First-principles data

| Compound | System | Functional | Remark | Result |
|---|---|---|---|---|
| Al(CH$_{3}$O)(CH$_{3}$)$_{2}$ adsorbed on the Al-terminated Al$_{3}$Ta(110) surface | - | rev-vdW-DF2 | - | C–O bond length in the adsorbate 1.44 Å |
| adsorbed CH$_{3}$C(O)NCH on Rh(111) | - | rev-vdW-DF2 | some starts fell apart, so it may be short-lived | C–O bond length in the adsorbate 1.25 Å |
| Ru(CH2CHCHCH2)(CO) adsorbed on Ru(0001) | - | rev-vdW-DF2 | - | C–O bond length in the adsorbate 1.19 Å |
| Ru(Me-amd)2(CO) adsorbed on Al-terminated RuAl(100) | Me-amd: N,N'-dimethylacetamidinate | rev-vdW-DF2 | - | C–O bond length in the adsorbate 1.18 Å |
| Mo(CH2CHCH2)Cp(CO) adsorbed on Mo(321) | - | rev-vdW-DF2 | - | C–O bond length in the adsorbate 1.41 Å |
| SiHOCH(CH$_{2}$N(CH$_{3}$)$_{2}$)(CH$_{3}$) on Ni/Si-terminated NiSi(111) | - | rev-vdW-DF2 | the surface itself rearranges | C–O bond length in the adsorbate 1.45 Å; O–Si bond length in the adsorbate 1.91 Å; Si–H bond length in the adsorbate 1.51 Å |
| Nb(CO) adsorbed on the Si-terminated NbSi$_{2}$(10-12) surface | - | rev-vdW-DF2 | the surface itself rearranges | C–O bond length in the adsorbate 1.38 Å |
| Al(CH3CH(CH2)CH3)(dmap) adsorbed on Al/Ni-terminated NiAl(110) | dmap: 1-dimethylamino-2-propoxide | rev-vdW-DF2 | - | C–O bond length in the adsorbate 1.45 Å; Al–N bond length in the adsorbate 2.16 Å; length of the longest C-N bond within the adsorbed species 1.49 Å |